Computed values

formula; method; theoretical density [g cm⁻³]; decomposition energy ΔE_d (compound minus competing phases) [meV per atom]; E_coh [eV/atom]; density of states at the Fermi energy [per eV per atom]
B2 TiZn; r²SCAN; 6.18; 33; 3.31; 0.23